First-principles data

PBE0-D3(BJ)//ωB97X-D3(BJ) predicts that the gas-phase protolysis WCl6 + HCOOH → W(HCOO)Cl5 + HCl (remark: the same calculation in ωB97M-V missed its lab check on activation energies; part of the path wasn't followed, so the barrier may be higher) has a singlet TS enthalpy relative to isolated reactants (T = 298 K) of 90.6 kJ/mol. ωB97M-V//PBE0-D3(BJ) gives the gas-phase reaction SeBr2 + H2O → SeBr(OH) + HBr (remark: not checked against measurements; the barrier from the reactants' complex may be much higher) an apparent enthalpy barrier of the single step at 298 K, relative to infinitely separated reactants of 96.0 kJ/mol, a Gibbs free energy of activation at 298 K and 1 bar (one step, relative to separated reactants) of 139 kJ/mol, a Gibbs free energy of activation at 500 K and 1 bar (one step, relative to separated reactants) of 170 kJ/mol and a Gibbs free energy of activation at 700 K and 1 bar (one step, relative to separated reactants) of 200 kJ/mol. r²SCAN-D4//ωB97X-D3(BJ) gives the gas-phase reaction Si(CH3)3(N(CH3)2) + SiH3NHSiH3 → Si(CH3)3(N(SiH3)2) + HN(CH3)2 (second reactant: a molecular model of an imide bridge; surface modeled: silicon nitride) (remark: not checked against measurements) a singlet TS enthalpy relative to isolated reactants (T = 298 K) of 98.1 kJ/mol. r²SCAN-D4//PBE0-D3(BJ) gives the gas-phase reaction VCp2 + NH3 → VCp(NH2) + CpH (remark: not checked against measurements; the saddle lies below the separated products; the barrier from the reactants' complex may be much higher) an apparent enthalpy barrier of the single step at 298 K, relative to infinitely separated reactants of 134.7 kJ/mol. PBE0-D3(BJ) predicts that the gas-phase reaction Zr(NEtMe)4 → Zr(NHMe)(NEtMe)3 + C2H4 (remark: not checked against measurements) has a H_TS − H_reactants at 298 K, single step of 259.2 kJ/mol and a single-step entropy of the transition state relative to the reactants at 298 K and 1 bar of -5 J/(mol K). r²SCAN-D4//PBE0-D3(BJ) predicts that the gas-phase reaction InMe2(NHiPr) → InMe2(NH2) + propene (remark: not checked against measurements) has a H_TS − H_reactants at 298 K, single step of 251.7 kJ/mol. PBE0-D3(BJ) predicts that the gas-phase reaction Al(CH3CH(CH2)CH3)I2 → AlHI2 + CH3C(CH2)CH3 (remark: the same calculation in ωB97M-V missed its lab check on main-group barriers; the saddle lies below the separated products) has a transition-state enthalpy relative to reactants at 298 K, one step of 102.9 kJ/mol and an entropy change on activation at 298 K and 1 bar, one step of -23 J/(mol K). CCSD(T)//PBE0-D3(BJ) predicts that the gas-phase reaction HfH4 + H2O → HfH3(OH) + H2 (remark: not checked against measurements; the reactants first form a complex; the barrier from the reactants' complex may be much higher) has an apparent enthalpy barrier of the single step at 298 K, relative to infinitely separated reactants of -53.6 kJ/mol. PBE0-D3(BJ) gives the gas-phase reaction BCl2(NHiPr) → BHCl2 + HN=CMe2 (remark: not checked against measurements; the saddle lies below the separated products) a H_TS − H_reactants at 298 K, single step of 214.0 kJ/mol and a single-step entropy of the transition state relative to the reactants at 298 K and 1 bar of -6 J/(mol K). ωB97M-V//PBE0-D3(BJ) gives the gas-phase reaction SiH3N(C(CH3)(NCH(CH3)2))(CH(CH3)2) → CH3CH(CH3)NC(CH3)NC(CH3)CH3 + SiH4 (remark: this method missed its lab check on main-group barriers) a transition-state enthalpy relative to reactants at 298 K, one step of 233.8 kJ/mol. ωB97M-V//PBE0-D3(BJ) gives the gas-phase reaction MoO2F2 + H2 → MoO2HF + HF (remark: not checked against measurements) an apparent enthalpy barrier of the single step at 298 K, relative to infinitely separated reactants of 159.2 kJ/mol, a Gibbs free energy of activation at 298 K and 1 bar (one step, relative to separated reactants) of 193 kJ/mol, a Gibbs free energy of activation at 500 K and 1 bar (one step, relative to separated reactants) of 217 kJ/mol and a Gibbs free energy of activation at 700 K and 1 bar (one step, relative to separated reactants) of 242 kJ/mol. r²SCAN-D4//ωB97X-D3(BJ) gives the gas-phase reaction MoOF4 + Si(OCH3)(OSiH3)3 → MoO(CH3O)F3 + SiF(OSiH3)3 (second reactant: a molecular model of a methoxy group; surface modeled: silica) (remark: not checked against measurements) a singlet TS enthalpy relative to isolated reactants (T = 298 K) of -3.2 kJ/mol. CCSD(T)//PBE0-D3(BJ) predicts that the gas-phase reaction V(OMe)4 → VH(OMe)3 + HCHO (remark: not checked against measurements; the saddle lies below the separated products) has a H_TS − H_reactants at 298 K, single step of 217.7 kJ/mol. r²SCAN-D4//PBE0-D3(BJ) gives the gas-phase reaction Hf(MeCp)(OtBu)3 → Hf(MeCp)(OH)(OtBu)2 + Me2C=CH2 (remark: not checked against measurements) a H_TS − H_reactants at 298 K, single step of 226.8 kJ/mol. PW6B95-D3(BJ)//ωB97X-D3(BJ) predicts that the gas-phase reaction Al(CH3)3 + Si(OCH3)(OSiH3)3 → Al(CH3O)(CH3)2 + Si(CH3)(OSiH3)3 (second reactant: a molecular model of a methoxy group; surface modeled: silica) (remark: not checked against measurements) has a singlet TS enthalpy relative to isolated reactants (T = 298 K) of 7.2 kJ/mol. CCSD(T)//ωB97X-D3(BJ) gives GeH4 + HI → GeH3I + H2 (gas-phase protonolysis) (remark: the same calculation in ωB97M-V missed its lab check on activation energies; its basis overbinds saddles with such heavy atoms, so the barrier is probably too low) a singlet TS enthalpy relative to isolated reactants (T = 298 K) of 173.2 kJ/mol. rev-vdW-DF2//PBE0-D3(BJ) predicts that the gas-phase reaction CH3CHNH → CH3CN + H2 (remark: the same calculation in ωB97M-V missed its lab check on main-group barriers) has a transition-state enthalpy relative to reactants at 298 K, one step of 352.6 kJ/mol. ωB97M-V gives the gas-phase reaction Co(Me-amd)2 → CoH(Me-amd) + CH3NC(CH3)NCH2 (Me-amd: N,N'-dimethylacetamidinate) (remark: this method missed its lab check on main-group barriers; the saddle lies below the separated products; a ground state's spin is unsure; a bond opens before this saddle, over an unknown barrier) a transition-state enthalpy relative to reactants at 298 K, one step of 165.0 kJ/mol and an entropy change on activation at 298 K and 1 bar, one step of -16 J/(mol K). r²SCAN-D4//ωB97X-D3(BJ) (ωB97X-V for some structures) predicts that the gas-phase reaction Ru(C6H6) + Si(OH)4 → RuH(OSi(OH)3)(C6H6) (second reactant: a molecular model of a silanol, in a model with no Si-H; surface modeled: silica) (remark: not checked against measurements; another of the model's groups binds in the highest saddle, which may lie too low) has an activation enthalpy at 298 K relative to the separated reactants on the triplet surface of -13.5 kJ/mol. PBE0-D3(BJ) predicts that the gas-phase reaction GeH3(NEtMe) → GeH3(NHMe) + C2H4 (remark: not checked against measurements) has a H_TS − H_reactants at 298 K, single step of 261.1 kJ/mol and a single-step entropy of the transition state relative to the reactants at 298 K and 1 bar of -3 J/(mol K). ωB97M-V//ωB97X-D3(BJ) predicts that the gas-phase abstraction Pt(CH3)2(cod) + OH → Pt(cyclo[CH2CH2CHCHCH2CHCHCH])(CH3)2 + H2O (cod: 1,5-cyclooctadiene) (remark: this method missed its lab check on activation energies) has a ΔH‡ (298 K, doublet path, vs. separated reactants) of -16.0 kJ/mol. ωB97M-V gives the gas-phase reaction InCl2(NHEt) → InCl2(NH2) + C2H4 (remark: not checked against measurements) a H_TS − H_reactants at 298 K, single step of 281.0 kJ/mol, a ΔG‡ (298 K, 1 bar), one step of 281 kJ/mol, a ΔG‡ (500 K, 1 bar), one step of 281 kJ/mol, a ΔG‡ (700 K, 1 bar), one step of 281 kJ/mol and a single-step entropy of the transition state relative to the reactants at 298 K and 1 bar of 1 J/(mol K). ωB97M-V//PBE0-D3(BJ) predicts that the gas-phase reaction HCOOH → CO2 + H2 (remark: this method missed its lab check on main-group barriers) has a transition-state enthalpy relative to reactants at 298 K, one step of 286.3 kJ/mol. r²SCAN-D4//PBE0-D3(BJ) gives the gas-phase reaction SnMe3(nPr) → SnHMe3 + propene (remark: not checked against measurements) a H_TS − H_reactants at 298 K, single step of 287.3 kJ/mol. r²SCAN-D4//PBE0-D3(BJ) predicts that the gas-phase reaction WCp2H2 + NH3 → WCpH2(NH2) + CpH (remark: not checked against measurements; the saddle lies below the separated products; the barrier from the reactants' complex may be much higher) has an apparent enthalpy barrier of the single step at 298 K, relative to infinitely separated reactants of 155.0 kJ/mol. r²SCAN-D4//PBE0-D3(BJ) gives the gas-phase reaction CoCl2 + SiH4 → CoHCl + SiH3Cl (remark: not checked against measurements; the saddle lies below the separated products; oxidative addition wasn't searched) an apparent enthalpy barrier of the single step at 298 K, relative to infinitely separated reactants of 62.0 kJ/mol. PW6B95-D3(BJ)//ωB97X-D3(BJ) gives VOCl3 + SiH4 → VH(SiH3O)Cl3 (addition, gas phase) (remark: not checked against measurements) a singlet TS enthalpy relative to isolated reactants (T = 298 K) of 96.6 kJ/mol. ωB97M-V//PBE0-D3(BJ) predicts that the gas-phase reaction SiMe3(NMe2) + H2O → SiMe2(NMe2)(OH) + CH4 (remark: not checked against measurements; the barrier from the reactants' complex may be much higher) has an apparent enthalpy barrier of the single step at 298 K, relative to infinitely separated reactants of 180.4 kJ/mol, a Gibbs free energy of activation at 298 K and 1 bar (one step, relative to separated reactants) of 232 kJ/mol, a Gibbs free energy of activation at 500 K and 1 bar (one step, relative to separated reactants) of 266 kJ/mol and a Gibbs free energy of activation at 700 K and 1 bar (one step, relative to separated reactants) of 299 kJ/mol. ωB97M-V//PBE0-D3(BJ) gives the gas-phase reaction MoOCl4 + SiH4 → Mo(O)HCl3 + SiH3Cl (remark: not checked against measurements) an apparent enthalpy barrier of the single step at 298 K, relative to infinitely separated reactants of 77.0 kJ/mol, a Gibbs free energy of activation at 298 K and 1 bar (one step, relative to separated reactants) of 118 kJ/mol, a Gibbs free energy of activation at 500 K and 1 bar (one step, relative to separated reactants) of 146 kJ/mol and a Gibbs free energy of activation at 700 K and 1 bar (one step, relative to separated reactants) of 175 kJ/mol. ωB97M-V//ωB97X-D3(BJ) gives the gas-phase abstraction Pt(CH3)2(cod) + CH3 → Pt(cyclo[CH2CH2CHCHCH2CHCHCH])(CH3)2 + CH4 (cod: 1,5-cyclooctadiene) (remark: this method missed its lab check on activation energies) a ΔH‡ (298 K, doublet path, vs. separated reactants) of 34.2 kJ/mol. r²SCAN-D4//PBE0-D3(BJ) predicts that the gas-phase reaction TiF4 + NH3 → TiF3(NH2) + HF (remark: not checked against measurements; the saddle lies below the separated products; the barrier from the reactants' complex may be much higher) has an apparent enthalpy barrier of the single step at 298 K, relative to infinitely separated reactants of 71.0 kJ/mol. ωB97M-V//PBE0-D3(BJ) gives the gas-phase reaction TeH(NMe2) → Te + HNMe2 (remark: not checked against measurements; the products need a change of spin) a H_TS − H_reactants at 298 K, single step of 140.9 kJ/mol, a ΔG‡ (298 K, 1 bar), one step of 142 kJ/mol, a ΔG‡ (500 K, 1 bar), one step of 144 kJ/mol and a ΔG‡ (700 K, 1 bar), one step of 145 kJ/mol.